Crystal; Symmetry; System; Theory; Remark; Result; measured
AlP; -; (110) film, about 12 Å thick; HSE06@PBE; -; calculated electronic band gap 1.94 eV; -
GeSb2S4; -; neutral S-on-Sb antisite defect (site 2 of 2) in a sheet, pure-element reservoirs, 28-atom supercell; LDA; doubtful: it includes the strain energy of another functional's geometry; formation enthalpy 0.82 eV; -
ScInO3; R3c; -; SevenNet-l3i5+D3(BJ) (machine-learned potential); -; formation energy -2.61 eV per atom; -
Si3GeC2(010) slab; No. 9; thickness t = 5.0 Å; PBEsol; -; surface energy γ 1.55 J m-2; -
ScCoTe(110) slab; No. 216; thickness t = 8.4 Å; RPBE; -; electron affinity 3.24 eV; -
WP2; C2/m; (100) surface, 7.4 Å film; PBE; -; vacuum work function 4.71 eV; -
MnFe2Al; I4/mmm; W substituting for Mn, 1 in 8; PBEsol; doubtful: the moment doesn't fit the electron count, so bands are partly filled on this k-mesh; "M_tot per cell 2.182 μ_B; largest local magnetic moment (spin contribution) 2.306 μ_B"; -
InGaZnO4; No. 160; neutral Zn-on-In antisite defect, 28-site supercell; LDA; doubtful: a missing or small moment may come from starting with too little spin, or none; "M_tot per cell 0.000 μ_B; largest local magnetic moment (spin contribution) 0.000 μ_B"; -
PtCuAl4; No. 97; -; PBE; -; volume per atom 15.7 Å³ per atom; -
Zn2SnGeO6; No. 146; -; PBE; -; "directional harmonic mean hole mass ⟨1/mh*⟩⁻¹ 2.352 m0; mixing enthalpy with respect to R-3 ZnSnO3 and R-3 ZnGeO3 10.65 meV/atom"; -
hexagonal Gd2O3; No. 164; -; WC; -; largest local magnetic moment (spin contribution) 6.889 μ_B; -
SiSn(100) slab; No. 44; 8.4 Å slab, dangling bonds saturated with H; revPBE+D3(BJ); -; electron affinity 3.20 eV; -
GeSSe; No. 156; 2D slab, 2 ML; PBE+D3(BJ); doubtful; vacuum work function 5.92 eV; -
MgZnSe2; No. 186; Cu substituting for Zn, x_Cu = 25%; PBE+D3; doubtful; "M_tot per cell 0.000 μ_B; largest local magnetic moment (spin contribution) 0.000 μ_B"; -
YSc2N3; I4/mmm; -; PET-OMAD-S (machine-learned potential); -; "elastic modulus C44 143.0 GPa; Hill-averaged Poisson ratio 0.185; longitudinal wave speed cL in a polycrystal 8.700 km s⁻¹; S-wave velocity of the polycrystalline material 5.410 km s⁻¹; elastic-constant Debye temperature TD 769.5 K"; -
BaSeTe; No. 9; Cl substituting for Te, x_Cl = 12.5%; PBEsol; -; "unit-cell parameter a 10.09 angstrom; b lattice parameter 5.037 angstrom; lattice parameter c 9.488 angstrom; average distance from the dopant site to its nearest neighbor 3.040 angstrom; relative change in mean atomic volume -2.026 %"; -
Sr6AlGaN6; No. 174; C substituting for N (next to 1 Ga), sublattice concentration 1/12; PBE0+D3(BJ); -; "calculated largest energy gap near the Fermi level 1.656 eV; calculated energy separation between the highest filled and lowest empty states 1.656 eV; M_tot per cell 1 μ_B; largest local magnetic moment (spin contribution) 0.459 μ_B"; -
Cd3SSeTe; No. 44; -; revTPSS; -; directional harmonic mean hole mass ⟨1/mh*⟩⁻¹ 0.195 m0; -
TiIrSi2(010) slab; No. 26; thickness t = 4.7 Å; PBE; -; "average nearest-neighbor distance 2.444 angstrom; film thickness (nucleus to nucleus) 3.928 angstrom; shortest interatomic distance d_min 2.362 angstrom"; -
CrMn3O8; No. 166; 2D slab, 2 ML; PBE+D3(BJ); -; "average DOS within approximately ±0.2 eV of the Fermi level 0.325 states/eV per atom; spin polarization around the Fermi energy 100 %; largest local magnetic moment (spin contribution) 2.842 μ_B"; -
Na6MgO4; No. 186; Cl substituting for O (6-fold site), sublattice concentration 1/16; HSE06; -; "calculated largest energy gap near the Fermi level 2.796 eV; calculated energy separation between the highest filled and lowest empty states 0.000 eV"; -
ZrO2(100) slab; No. 29; thickness t = 7.8 Å; HSE06@PBE; -; electron affinity 3.04 eV; ZrO2 (phase not stated): electron affinity = 2.07 eV
TaMo(010) slab; No. 65; thickness t = 11.6 Å; PBE; -; vacuum work function 4.63 eV; -
Sc2Nb2BC; No. 8; -; PBE; -; formation energy -0.36 eV per atom; -